AuNiV2 in P4/mmm, neutral Au monovacancy, pure-element reservoirs, 32-atom supercell; hybrid DFT (HSE06) (remark: doubtful: it includes the strain energy of another functional's geometry); E_f 2.72 eV